First-principles data

O₃PbTi [I4/mcm, no. 140] | DFT (PBE) | E_form -2.30 eV/atom [lab value: O3PbTi (distorted CaTiO3 type, P4mm): formation enthalpy = -286.5 kcal/mol (298 K)]